compound & space group & case & method & result \\
\hline
CsK2RbAu2P2 & Pm & - & hybrid DFT (HSE06) & lowest optical phonon at the zone centre (negative if imaginary) 32.36 cm⁻¹ \\
AgNaSn2Br6 & R3 & on the lattice of AgNaSn2Cl6 & hybrid DFT (HSE06) & theoretical band gap 2.82 eV \\
trigonal ordered YCuGe$_{0.5}$Sn$_{0.5}$ & P3m1 & - & PET-OMAD-S (machine-learned potential) & shear modulus (Hill average) 56.05 GPa; Young's modulus (Hill average) 138.7 GPa; elastic constant C11 170.5 GPa; elastic constant C12 65.90 GPa; elastic constant C13 53.08 GPa; elastic constant C33 120.5 GPa \\
orthorhombic Ca$_2$CuIrN$_2$ & Pmmm & - & optB88-vdW & density of states within about 0.2 eV of the Fermi level 0.320 states/eV per atom \\